the Bethe-Salpeter equation for an X-ray absorption spectrum (on r2SCAN's bands) gives Mg3HgO4 [#31] (remark: at one of O's 3 sites) a cross-section at the first peak of the O K edge by the Bethe-Salpeter equation of 1.02 Mb.